r2SCAN ΔSCF on r2SCAN+rVV10 geometries predicts that a surface Ta atom (bonded to 10 Ta, and to Cl of the adsorbate; level with the adsorbate-free surface's top heavy atom; one of 4 alike) beside the adsorbed product of the step BCl3 → BCl2* + Cl* on bare Ta(110) slab (at a coverage of 0.81/nm²) (remark: its lab check passed, but had no case like this; the product may have lower forms) has a binding energy of the Ta 4f7/2 photoemission line (zero at the Fermi level, calibrated using one measured line) of 22.03 eV, a ΔBE(Ta 4f7/2) vs. the substrate peak of 0.46 eV, a Ta 4f7/2 initial-state shift vs. the substrate line of 0.56 eV and a Ta 4f7/2 final-state shift vs. the substrate line of -0.10 eV.